First-principles data

| Formula | Symmetry | Case | Method | Remark | Result | measured |
|---|---|---|---|---|---|---|
| RuGe(110) surface | Pm-3m | 8.5 Å slab | LDA | doubtful | workfunction 5.1 eV | - |
| TaMoS2Se2 | P3m1 | neutral tantalum vacancy, 24-atom cell, μi = μi(pure element) | PET-OMat-S (machine-learned potential) | doubtful: it includes the strain energy of another functional's geometry | formation energy 4.4 eV | - |
| Fe6Co3PdNi2 | Cmmm | ruthenium substituting for iron (next to 4 Co, 4 Fe and 4 Ni), 16.7% Ru doping | GGA-PBE | - | average DOS within approximately ±0.4 eV of the Fermi level 1.100 states/eV per atom; spin polarization around the Fermi energy -9.26 %; net spin magnetic moment per cell 17.54 Bohr magnetons; largest atomic spin magnetic moment 2.615 Bohr magnetons | - |
| Ga6NP2As3 | Cm | - | PET-MAD-S 1.6 (machine-learned potential) | - | ΔEf -0.4 eV atom⁻¹ | - |
| CsICl2 | R-3m | (11-20) surface, 12.0 Å film | PBE+D3(BJ) | - | computed minimum vertical band gap 2.243 eV | - |
| FeCo2 | P-3m1 | (0001) surface, 12.1 Å film | GGA-PBEsol | - | workfunction 5.2 eV | - |
| Cu2Al3(0001) surface | P-3m1 | 15.0 Å slab | LDA | doubtful: it includes the strain energy of another functional's geometry | surface energy σ 1.4 J m⁻² | - |
| Ga2AlAs2Sb | Cm | - | GGA-PBE | - | electron effective mass m* 0.03 m_0 | - |
| NbSiC2 | R3m | neutral Nb vacancy, 28-atom cell, from the pure elements | SevenNet-l3i5 (machine-learned potential) | - | formation energy 4.4 eV | - |
| Zn2SnGeO6 | R3 | - | r²SCAN | doubtful: it includes the strain energy of another functional's geometry | energy of mixing ΔE_mix (reference states: ZnSnO3 and ZnGeO3, both in space group R-3) 11.48 meV atom⁻¹ | - |
| beta-InSe | P63/mmc | - | r2SCAN+D3(BJ) | - | ΔEf -0.7 eV atom⁻¹ | InSe (rhombohedral, R3m): formation enthalpy = -118 kJ/mol (298 K) |
| MgZn3S2Se2(11-20) surface | P3m1 | 5.9 Å slab | GGA-PBEsol | - | surface energy σ 0.4 J m⁻² | - |
| NbMoSe3Te | P3m1 | neutral selenium vacancy (site 2 of 3), 24-atom cell, μi = μi(pure element) | LDA | doubtful: it includes the strain energy of another functional's geometry | formation energy 2.6 eV | - |
| MgZn2O3 | Cm | Y substituting for Mg, 1 in 6 | LDA | - | substitution energy E_sub -0.6 eV | - |
| 2H-WSe2 | P63/mmc | neutral tungsten vacancy, 24-atom simulation cell, +0.5% equibiaxial strain parallel to (0001) | rev-vdW-DF2 | doubtful: the moment doesn't fit the electron count, so bands are partly filled on this k-mesh | net spin magnetic moment per cell 0.749 Bohr magnetons; largest atomic spin magnetic moment 0.094 Bohr magnetons | - |
| ordered InTe0.5Se0.5 | P63mc | 2D sheet, 1-layer | r2SCAN+D3(BJ) | - | computed Eg 1.6 eV | - |